DFT results

When N1 O5 Sb1 (space group P2_1/c) is calculated with rev-vdW-DF2, the volume is 13.6 Å³/atom.